Simulation summary

single Ir atom on freestanding pristine monolayer 1H-WS₂ | r²SCAN+rVV10 (remark: not checked against measurements) | barrier to cross the sheet from its landing position 3.71 eV
beta-Ga₂O₃ (C2/m) containing 1.6×10²¹ boron atoms per cubic centimeter in place of 4.17% of its gallium atoms, periodic array of neutral dopants, site beside 4 O, at the undoped r2SCAN lattice, site symmetry m, no spin-orbit coupling | r2SCAN (remark: the same calculation in HSE06 missed its lab check; another form is close in energy, and other methods may prefer it; other states lie between the host-like edges) | calculated doping-induced band gap change between the host-like band edges 0.005 eV
H-covered 3C-SiC(001)-2×1, band of the Si-H stretch of SiH bonded to two C and Si (one mode per cell) at the reacting site after the step CH3(g) + H* → CH4(g) (at a surface Si atom), 1.5 nm² cell | PBEsol (remark: not checked against measurements; the product may have lower forms) | IIR per cell (E ⊥ surface) 8.9 km/mol
SiO₂/Si(110) stack (structure 2), O atom (bonded to 2 Si at 1.62 to 1.63 Å with an angle of 154°; 0.8 Å into the Si from the interface) in a stack | HSE06 ΔSCF (remark: atoms' shifts narrowly missed their lab check; one small model of the interface; includes this model's interface dipole) | O 1s CLS vs. mean BE inside a-SiO₂ -1.13 eV
gas-phase reaction AsEt2 → AsEt + Et | ωB97M(2)//PBE0-D3(BJ) | bond dissociation enthalpy, ΔH_298 245.8 kJ mol⁻¹
gas-phase dissociative ionization e⁻ + LaH(NHMe)2 → La(NHMe)2 + H⁺ + 2 e⁻ | ωB97M-V//ωB97X-D3(BJ) (remark: not checked against measurements) | thermodynamic threshold energy at 0 K 16.47 eV
unsupported 5-cation-layer Hf₀.₅Zr₀.₅O₂ (010) slab cleaved from the antipolar Pbca phase, indexed on a 10.0 × 5.2 × 5.1 Å cell, Hf and Zr in alternate planes, bare | r²SCAN+rVV10 (remark: not checked against measurements) | surface stress f along the 5.06 Å cell axis (f > 0 for tension) -1.04 N/m | surface stress perpendicular to the 5.06 Å cell edge (tensile positive) -3.03 N/m | shear surface stress along the 5.06 Å cell edge (absolute value) 0.00 N/m
H-passivated Si(001)-2×1, except at the reaction site, with a single subsurface As atom just below that site, reaction SiH2Cl2(g) → SiH2Cl* + Cl* (dissociative adsorption) at the two atoms of one dimer (bare Si and bare Si), 2.36 nm² cell | r²SCAN+rVV10 | Si-Si bond length of the newly formed bond in the product 2.34 angstrom | r(Cl-Si), bond formed, in the product geometry 2.09 angstrom